Y2ZnSb4 [P-4m2]
functional: HSE06
calculated electronic band gap: 0.00 eV